First-principles data

We ran PBEsol on ordered Sr₀.₅Ca₀.₅SnTe₂ (P2/m, monoclinic) and found that its conduction-band effective mass is 0.18 mₑ.
We ran PBEsol on BaGa3Cd (I4mm) (remark: without LO-TO splitting) and found that its highest-frequency Γ mode without LO–TO splitting is 176 cm-1.
We ran r²SCAN on LaCu2Ga3 (P6/mmm) and found that its average DOS within approximately ±0.2 eV of the Fermi level is 0.282 states/eV per atom.
When MgZrRhAl (F4̄3m, cubic) is calculated with r²SCAN, the lattice parameter a is 6.428 Å, the mass per unit volume is 6.137 g/cc and the mean nearest-neighbor separation is 2.783 Å.
When Ca2CdIBr5 (Cm) (-1.2% uniaxial strain along [010]) is calculated with rVV10 (remark: without LO-TO splitting), the highest-frequency Γ mode without LO–TO splitting is 230 cm-1.
We ran HISS+SOC on CsH2N (P1) and found that its calculated band gap Eg is 3.74 eV.
We ran PBEsol on Zr₂ZnGa (P4/mmm, tetragonal) and found that its calculated band gap Eg is 0.00 eV.
When scheelite-type ScVO4 (I41/a) (+1.5% biaxial strain in the (001) plane, other dimensions held) is calculated with SG4, the ΔE vs. the undeformed cell is 5.530 meV per atom and the direction-averaged in-plane stress σip (positive for tension) is 6.022 GPa.
We ran rMS-RPBEl on titanium orthosilicate (I4̄, tetragonal) (remark: doubtful) and found that its conduction-band effective mass is 3.79 mₑ.
We ran PBEsol on La₂ZnAl₃ (R3̄m, rhombohedral) and found that its bulk modulus K is 70 GPa.
We ran PBEsol on ordered SnS₀.₂Se₀.₄Te₀.₄ (R3̄m, rhombohedral) and found that its E_form is -0.38 eV/atom.
We ran LDA on MnAl₂Te₄ (I4̄2m, tetragonal) (+1.12% shear strain between [001] and [110]) and found that its net spin moment is 0.00 Bohr magnetons per atom.